First-principles data

DFT-r2SCAN run on a-InGaO (In:Ga = 2:1), O atom (bonded to 2 In and 1 Ga; 3.02 Å from the defect) at an O vacancy holding one H (charge -1; as H on metal; the missing O was bonded to 2 In and 1 Ga; nearest metals In at 1.9 Å, In at 2.0 Å, Ga at 2.8 Å, In at 3.4 Å and In at 3.4 Å) (remark: not checked against measurements; a learned potential made the glass; it may ionize in a larger cell; metals trap two of the electrons, and in HSE06 such forms are almost never as stable as charge +1; includes a lasting rearrangement of the glass; without the cell's charged background, about 0.2 eV higher per unit of positive charge; with the core hole its sign may differ) finished: O 1s binding energy shift in the initial-state approximation, relative to the O mean in the pristine film = -0.33 eV, change in the atom's initial-state O 1s binding energy on introducing the defect = 0.12 eV
r2SCAN+rVV10//rev-vdW-DF2 run on Rh(acac)3(ads) → Rh(CH3C(O)CHC(CH2)O)(acac)2(ads) + H(ads) on CH3-precovered Rh(211) (0.6 CH3/nm²), 1.78 nm² cell, acac: acetylacetonate (remark: the same calculation in rev-vdW-DF2 missed its lab check on clean surfaces' barriers; the slab's lower magnetic state isn't used) finished: activation barrier relative to the adsorbed reactant = 0.24 eV, transition-state destabilisation relative to the clean surface, both energies referenced to the gas (positive = less stable) = 0.02 eV
rev-vdW-DF2 run on hydroxylated α-Al2O3(1-102) (terminal OH: 4.1 per nm², bridging OH: 4.1 per nm²), ordered monolayer of the aminosilane C10H17NSi (O-H* + R-SiMe2(NMe2) → O-SiMe2R* + HNMe2, R = phenyl), 2.05 molecules/nm², 1 per cell finished: average number of bonds formed with the substrate = 1 per molecule, length of the bond between the molecule's silicon atom and the surface oxygen atom = 1.65 Å
HISS run on interstitial H near the interface of amorphous La2O3 on amorphous SiO2, 5.5 Å into the amorphous La2O3 from interface 1, bonded to 1 La + 1 O at charge +2, bonded to 4 La at charge -1, Fermi level at the VBM of amorphous La2O3, against H2 molecules (remark: one site in one model; not converged with the cell's size; its depth differs with its charge; not checked against measurements) finished: formation energy of the -1 charge state = 3.73 eV
r2SCAN ΔSCF on r2SCAN+rVV10 geometries run on bare Si(111), with adatoms and rest atoms (2×2), O atom (bonded to C, and to Si of the surface) of intact adsorbed acetic acid, coverage 0.65 per nm² (remark: the real surface's full reconstruction is left out; at best metastable, as a reacted form is lower; a bond of the surface opens) finished: BE(O 1s) relative to E_vac of the surface prior to adsorption (single-line experimental calibration) = 536.16 eV
HSE06 (relaxed in HSE06) run on interstitial F in amorphous In-Zn oxide (In:Zn = 2:1), at a site where it rests at charge -1 as a fluoride ion, with F bonded to Zn at 2.07 Å, In at 2.12 Å, Zn at 2.49 Å, Fermi level at the conduction band minimum, against ½F2 (remark: a learned potential made the glass; not checked against measurements; one site in one model; includes a lasting rearrangement of the glass; the glass itself moved as HSE06 relaxed it) finished: energy required to form the defect in charge state -1 = -3.05 eV
DFT-r2SCAN run on rutile tin dioxide, Mg on the Sn site (Mg_Sn), μ_tot(q = +1) = 3 μB, μ_tot(q = 0) = 2 μB (remark: the same atoms are lower as another defect; the spin is unsure; a lower electronic state was found; one charge would lose its carrier to a band; from an extrapolated curve; such values missed their lab check) finished: Franck–Condon energy EFC in final charge state 0, from the ground-state geometry of initial charge state +1 = 0.37 eV, Huang–Rhys factor for lattice relaxation after the charge-state change +1 → 0, evaluated in charge state 0 = 9.2
RPBE//r2SCAN+rVV10 run on clean Ir(100) surface after uptake of 3.4 O atoms/nm², reaction H2O(g) → O(surface) + H2(g), 1.18 nm² surface cell (remark: r2SCAN+rVV10 missed its lab check) finished: integral reaction energy at this coverage, averaged from zero coverage = 0.68 eV
ωB97X-D3(BJ) run on the transition state of the gas-phase protolysis TaI5 + PH3 → Ta(PH2)I4 + HI, singlet path finished: magnitude of ν_imag = 42 cm⁻¹, Hirshfeld partial charge summed over the first reactant's atoms = 0.03 e
DFT-PBEsol run on zinc-blende InP (F-43m), interstitial Al, in the lowest form on its migration path (remark: a rival form or path lies close; the same calculation in r2SCAN missed its lab check) finished: one third of the trace of the isotropic elastic dipole tensor, Tr(P)/3, in the +1 charge state with the Fermi energy at the valence-band edge (positive if the defect expands the lattice) = 9.5 eV
rev-vdW-DF2 run on α-cristobalite SiO2(101) with 4.9 single silanols per nm², band of the Hf-O stretch of OH bonded to two Hf (mixed with the skeletal bend at Hf bonded to three Cl and two O; one mode per cell) at the reacting site after the step Hf-O-H* + HfCl4 → Hf-O-HfCl3* + HCl (earlier: HfCl4 binds at O-H and loses Cl as HCl, then H2O replaces the grafted group's Cl with OH, releasing HCl (three times)), 1.6 nm² cell (remark: such values missed their lab check in r2SCAN+rVV10; the product may have lower forms) finished: harmonic wavenumber = 515 cm⁻¹
PBEsol ΔSCF on HSE06 geometries run on SiO2/4H-SiC structure with polar interfaces, C atom (bonded to 4 Si at 1.86 to 1.90 Å; 3.2 Å from the defect's centre; 0.7 Å into the 4H-SiC from the interface at the C face (000-1) of 4H-SiC) at Si on C's site (charge 0; 0.4 Å into the 4H-SiC from the interface at the C face (000-1) of 4H-SiC) in a stack (remark: atoms' shifts narrowly missed their lab check; one small model of the interface) finished: C 1s core-level shift (CLS) referenced to the average binding energy inside the 4H-SiC with the defect absent = 0.09 eV, initial-state component of the C 1s binding-energy shift, referenced to the average peak position inside pristine 4H-SiC = -0.06 eV, C 1s CLS, final-state part (ref. mean line inside defect-free 4H-SiC) = 0.15 eV
optB88-vdW//rev-vdW-DF2 run on the reaction CH3CH(CH3)OH* → CH3CH(CH3)O* + H* on Mo(110) precovered with 3.6 PF3 per nm², 1.12 nm² cell (remark: the same calculation in rev-vdW-DF2 missed its lab check on clean surfaces' barriers; any barrier to entering the layer is left out) finished: ETS − E(gas-phase reactant) = -1.04 eV
DFT-PBEsol run on single niobium adatom at a close-packed step of Cu(100) (remark: the same calculation in r2SCAN+rVV10 missed its lab check on barriers; the adatom is metastable, as it's lower once it enters or rearranges the surface; functionals disagree on its spin) finished: Ed on the upper terrace (hop mechanism) = 0.661 eV, barrier to adatom hopping along the ascending step edge, on the lower terrace side = 0.364 eV, step-descent barrier by hopping, from the upper step edge = 1.360 eV, Ehrlich–Schwoebel barrier for hopping (step-descent saddle energy minus terrace saddle energy) = 0.844 eV, step-down diffusion barrier via atomic exchange, relative to the upper-edge site = 0.293 eV, Ehrlich–Schwöbel barrier via atomic exchange (saddle-point energy at the step minus that on the terrace) = -0.223 eV
TASK on r2SCAN+rVV10 geometries run on 2H-MoTe2 (P63/mmc) with I on 2.08% of the Te sites (5.4×10²⁰ cm⁻³), bulk layered crystal, periodic array of neutral dopants, at the undoped r2SCAN+rVV10 lattice, no spin-orbit coupling (remark: not checked against measurements) finished: n/ND = 1
r2SCAN+rVV10 run on amorphous SiCN:H with a hydrogen content of 21 at.% (simulation cell Si46N32C26H28), reaction Si-N + H2 → Si-H + H-N of one molecule with one Si-N bond, one site chosen for a low TS energy: bond length 1.94 Å, Si under attack bound to 2 N and 2 C, departing N bound to 3 Si at 103° and 144° from the bond (remark: this method missed its lab check on reaction energies; the glass is a bond-switching model; this glass's gap and easiest reactions may be those of defects) finished: reaction Gibbs energy at 25 °C and 1 bar partial pressure of each gas = 0.01 eV, reaction Gibbs energy at 400 °C and 1 bar partial pressure of each gas = 0.53 eV, reaction Gibbs energy at 900 °C and 1 bar partial pressure of each gas = 1.24 eV